First-principles data

[PBEsol] MgSn2S2Se (I4/mmm): extinction coefficient at 193 nm = 2.112
[GW (G0W0@HSE06)] RbAuICl (Cm), on the lattice of KAuICl: theoretical E_g = 6.1 eV
[r²SCAN+D3(BJ)] C2MgN2S2 (P21/c): mean Mg-site bond distance (CN = 2) = 2.053 Å
[PBEsol] Ba2LuAuO6 (Fm-3m): frequency of the lowest Γ-point optical mode (negative values denote imaginary frequencies) = 49.68 1/cm, relative permittivity ε_r (electronic contribution, averaged over directions) = 6.467, directionally averaged lattice thermal conductivity κ_L at 300 K = 4.723 W/(m K), directionally averaged lattice thermal conductivity at 300 K without isotope scattering = 4.734 W/(m K), directionally averaged long-wavelength refractive index = 2.543, signed birefringence (n_ε − n_ω) = 0.000
[r2SCAN] cobalt distannide (I4/mcm): mean density of states in a window of roughly ±0.2 eV centred on E_F = 0.450 states/eV per atom
[r2SCAN] TaNbV3 (Cm): mean density of states in a window of roughly ±0.4 eV centred on E_F = 1.422 states/eV per atom, ω_max(Γ) of the simulation cell = 226.8 1/cm, formation energy referenced to the I4/m phases of TaNb4 and TaV4 = 32.99 meV atom⁻¹
[PBEsol] KAsF4 (C2): Debye temperature from elastic constants = 201.0 K
[PET-OMat-S (machine-learned potential)] MgMnCo2 (P4/mmm), -2.25% biaxial strain in the (001) plane: volume per atom = 12 Å3/atom
[r2SCAN] L12 Pt3Ni (Pm-3m) (remark: doubtful: the run may have ended in a false, metastable or unconverged electronic or spin state): mean density of states in a window of roughly ±0.2 eV centred on E_F = 1.327 states/eV per atom, Fermi-surface average of v_F = 3.227 10⁵ m/s, spin polarization around the Fermi energy = -47.57 %, maximum local spin moment = 1.032 μ_B
[r2SCAN] Sr2IrCd (Cm), +0.75% biaxial strain in the (001) plane (remark: without LO-TO splitting): maximum zone-center phonon frequency (no LO-TO splitting) = 172 1/cm
[HSE06] Pb3Ge2Se2Te3 (R3m): theoretical E_g = 1.1 eV
[r²SCAN+D3(BJ)-ATM] Mo6CuAg (Pm-3): theoretical E_g = 0.0 eV